Computed values

shorted FeCAP made of (001)-oriented Pca21 HfO2 and W(110) electrodes, 8 cation planes thick, bcc W strained to fit the film, abrupt single-domain model, polarization counted from cubic fluorite, with 1 O removed for each outermost cation at its top interface, polarized toward the top interface, at the interface that the polarization points toward
functional: r2SCAN+rVV10
remark: not checked against measurements; the film reconstructed here
Hf(film)–W(electrode) contacts per unit interface area: 31.8 per nm²
min. contact length (film Hf to electrode W): 2.67 Å
average Hf(film)–W(electrode) bond length: 3.18 Å